First-principles data

H₄OV₂ (C2/m) by PET-OMat-S (machine-learned potential) => Hill shear modulus 37.86 GPa, E_Hill 96.97 GPa, highest Gamma-point phonon wavenumber of the calculated cell 1264 cm^-1, isotropic Poisson ratio (VRH) 0.281, longitudinal wave velocity of the polycrystalline aggregate 6.003 km/s, polycrystalline transverse sound velocity 3.314 km/s
F₈Sn₂Zr (C2/m), Bi atom occupying a Sn lattice site, 1-in-6 replacement by DD-RSH-CAM => calculated energy gap between occupied and unoccupied states 4.035 eV, total spin moment per cell 1 μB
BaPdAs (P-6m2), (11-20) surface, 10.8 Å film by DFT-HSE06 => D(E) averaged from about 0.2 eV below to about 0.2 eV above EF 0.549 states/eV per atom
In₂SnTe (I4̄2d) by DFT-r2SCAN => lattice parameter a 6.674 Å, length of lattice vector c 13.22 Å
6H-BaFeO₃, Cl atom occupying an O lattice site (site 2 of 2), 1-in-18 replacement by DFT-r2SCAN => D(E) averaged from about 0.4 eV below to about 0.4 eV above EF 0.211 states/eV per atom, electron spin polarization in an energy window around EF -91.16 %, total spin moment per cell 19 μB, highest spin magnetic moment among all atomic sites 3.778 μB
BiInTe₂ (R3m), Hg atom occupying an In lattice site, 1-in-7 replacement by DFT-r2SCAN => lattice parameter a 4.437 Å, length of lattice vector c 24.61 Å, mean distance between the dopant and its 6 nearest neighbours 3.427 Å, ΔV/V (per-atom volumes) -1.911 %
Ga₃Rh₄Sc (101̄0) surface (R3̄m), 3.7 Å thick by DFT-PBEsol => work function φ 4.4 eV
niobium(IV) selenide (P6₃/mmc), Sn atom occupying a Nb lattice site (site 2 of 2), 1-in-12 replacement by OFR2 (remark: doubtful: it includes the strain energy of another functional's geometry) => substitutional energy 3.5 eV
Al₂ClITe₂ (Cm), neutral missing Te atom (site 2 of 2), simulation box of 36 atoms by HSE06+D3(BJ) => calculated widest band gap in the vicinity of the Fermi level 2.050 eV, calculated energy gap between occupied and unoccupied states 2.050 eV
NScZr (P3m1), P atom occupying a N lattice site, 1-in-9 replacement by DFT-PBEsol => D(E) averaged from about 0.4 eV below to about 0.4 eV above EF 0.756 states/eV per atom
PdRu₃Si₃Zr₂ (110) surface (Amm2), 7.1 Å thick by MACE-MPA-0 (machine-learned potential) => E_surf 2.0 J/m2
Sn3PtS5Se3 (Pm) by HSE06+D3(BJ) => calculated widest band gap in the vicinity of the Fermi level 1.444 eV, calculated energy gap between occupied and unoccupied states 1.444 eV
Se₂Te₄W₃ (P6̄m2), Cl atom occupying a Te lattice site (site 1 of 2), 1-in-16 replacement by r²SCAN+rVV10 => lattice parameter a 3.432 Å, length of lattice vector c 21.54 Å, mean distance between the dopant and its 3 nearest neighbours 2.501 Å, ΔV/V (per-atom volumes) -1.120 %
CaCu₄Mg₂, (100)-oriented film, thickness ≈ 13 Å, indices referred to the ordered cell, Co substituted for the outermost Cu by DFT-HSE06 => work function φ 3.9 eV
N₆NbTiZr₄ (P3m1), neutral missing N atom (site 6 of 6), 48-atom supercell, referenced to the pure elements by DFT-PBEsol => formation energy E_f 3.4 eV
MgTi4N5 (Immm), (010) surface, 4.2 Å film by EV93 => work function φ 2.0 eV
AsPdRh (101̄0) surface (P6̄2m), 5.6 Å thick by DFT-HSE06 => work function φ 4.7 eV
Au₄Ta (C2/m) by DFT (LDA) => D(E) averaged from about 0.4 eV below to about 0.4 eV above EF 0.668 states/eV per atom
AgCu₈In₃ (Cm) by DFT-HSE06 => D(E) averaged from about 0.4 eV below to about 0.4 eV above EF 0.309 states/eV per atom
AsIr₄La₂P₃ (P4̄m2), Pb atom occupying an As lattice site, 1-in-4 replacement by DFT-PBEsol => D(E) averaged from about 0.4 eV below to about 0.4 eV above EF 0.492 states/eV per atom
lithium hexafluoroantimonate(V) (R3̄), Hg atom occupying a Li lattice site, 1-in-4 replacement by WC (remark: doubtful) => substitutional energy 5.0 eV
Mo₁₃Ti₃ (Amm2), neutral antisite Mo on the Ti sublattice (next to 11 Mo and 3 Ti), simulation box of 32 atoms by MS1 => D(E) averaged from about 0.4 eV below to about 0.4 eV above EF 0.576 states/eV per atom
AsHgSbSr₂ (Cmc2₁) by DFT-PBEsol => volume per atom 30 Å³ per atom
CoSiV (P6̄2m), neutral antisite vanadium on the Co sublattice, simulation box of 27 atoms by DFT-PBEsol (remark: doubtful) => total spin moment per cell 0.001 μB